Computed values

When substitutional N on an O site with added F near the amorphous HfO2/amorphous In2O3 interface (5.5 Å from interface 1 on the amorphous In2O3 side) is calculated with DFT-HSE06 (remark: one site in one model; the glass itself may hold the carrier; includes a wider rearrangement of the stack; an unsure charge correction; its depth differs with its charge; this method missed its lab check), the +6/+4 trap level above the valence band edge of amorphous In2O3 is 1.84 eV.